DFT results

formula	functional	shortest Pb-Cl bond length (center to ligand) [angstrom]	r<sub>max</sub>(Pb–Cl), central atom to ligand [angstrom]	IAO charge on the central Pb [e]	q<sub>Bader</sub>(Pb), central atom [e]	interatomic distance between the two central atoms [angstrom]
gaseous [PbCl2]2	PBE0-D3(BJ)	2.469	2.728	0.83	1.23	3.712